DFT results

Task: estimate the HSE result for tetragonal TlAlGe$_2$O$_6$ [I4$_1$/a].
Answer: calculated least direct gap 5.78 eV

Q: What does HSE give for Cs2TlNd3Te6 [C2/m] (remark: 4f levels left out)?
A: The calculated least direct gap is 2.35 eV.

Q: What does HSE give for Al2Si7C7N2 [Pmn21]?
A: The calculated least direct gap is 2.28 eV.

Q: What does HSE give for Ge2TeSe [R-3m]?
A: The calculated least direct gap is 0.53 eV.